Calculated properties

1. bare GaAs(110), N atom (bonded to 2 C and Si; one of 2 alike) of intact adsorbed SiH(NMe2)3, coverage 0.74 per nm²: r2SCAN ΔSCF on r2SCAN+rVV10 geometries (remark: not checked against measurements) core-level N 1s binding-energy shift (relative to N bonded to 2 C and Si in gaseous SiH(NMe2)3) 0.25 eV, initial-state part of the N 1s shift (relative to N bonded to 2 C and Si in gaseous SiH(NMe2)3) 1.51 eV, final-state (screening) part of the N 1s shift (relative to N bonded to 2 C and Si in gaseous SiH(NMe2)3) -1.26 eV
2. Ir(111)-(2×2) with 0.25 ML of O in fcc sites, N atom (bonded to 2 C and Si) of intact adsorbed SiH3(NEt2), surface coverage 0.98 nm⁻²: PBEsol ΔSCF on r2SCAN+rVV10 geometries (remark: not checked against measurements; at best metastable, as a reacted form is lower) core-level N 1s binding-energy shift (relative to N bonded to 2 C and Si in gaseous SiH3(NEt2), after adding the adsorbate-free surface's work function) -0.08 eV
3. pristine β-Si3N4(0001), N atom (bonded to 2 C and Zr, and to Si of the surface; one of 3 alike) of intact adsorbed ZrCp(NMe2)3, surface coverage 0.67 nm⁻²: PBEsol ΔSCF on r2SCAN+rVV10 geometries (remark: not checked against measurements; the surface is metastable, as it has a lower form; partly dissociated, with a bond stretched by over 18%) core-level N 1s binding-energy shift (relative to N bonded to 2 C and Zr in gaseous ZrCp(NMe2)3, a mean over 3 such atoms) 1.78 eV
4. surface-hydroxylated m-HfO2(-111) (2.3 OH_t and 2.3 OH_br per nm²), N atom (bonded to 2 C and W, and to Hf of the surface; one of 2 alike) of intact adsorbed W(NtBu)2(NMe2)2, surface coverage 0.57 nm⁻²: r2SCAN ΔSCF on r2SCAN+rVV10 geometries (remark: not checked against measurements; at best metastable, as a reacted form is lower) core-level N 1s binding-energy shift (relative to N bonded to 2 C and W in gaseous W(NtBu)2(NMe2)2) -0.31 eV, initial-state part of the N 1s shift (relative to N bonded to 2 C and W in gaseous W(NtBu)2(NMe2)2) 0.63 eV, final-state (screening) part of the N 1s shift (relative to N bonded to 2 C and W in gaseous W(NtBu)2(NMe2)2) -0.94 eV